Computed values

| Formula | Space group | Case | Method | Remark | Shortest distance from F to its first shell of neighbours [Å] | Longest distance from F to its first shell of neighbours [Å] |
|---|---|---|---|---|---|---|
| monoclinic C28H20F4N6 | P21/m, No. 11 | at 3 GPa | rVV10 | doubtful | 1.362 | 1.362 |